Computed values

compound, symmetry, functional, result
ZrSiC2, P63mc, SevenNet-0 (machine-learned potential), polycrystalline shear modulus in the Voigt-Reuss-Hill approximation 61.59 GPa; VRH Young's modulus 166.2 GPa; C11 287.9 GPa; C12 141.6 GPa; C13 119.0 GPa; C33 313.2 GPa
YLaGe2O7, C2, GGA-PBEsol, polycrystalline shear modulus in the Voigt-Reuss-Hill approximation 33.31 GPa; VRH Young's modulus 90.95 GPa; ω_max(Γ) of the simulation cell 834.8 cm^-1
Nb4Co4Sn3Pb, P-43m, GGA-PBEsol, polycrystalline shear modulus in the Voigt-Reuss-Hill approximation 79.76 GPa; VRH Young's modulus 206.8 GPa; ω_max(Γ) of the simulation cell 289.0 cm^-1; energy relative to the composition-weighted average of NbCoSn and NbCoPb in their F-43m forms 0.871 meV per atom; ν (Hill average) 0.297; polycrystalline longitudinal elastic wave velocity v_l 5.416 km/s
Zn2Al5, C2/m, SevenNet-0 (machine-learned potential), polycrystalline shear modulus in the Voigt-Reuss-Hill approximation 15.54 GPa; VRH Young's modulus 43.32 GPa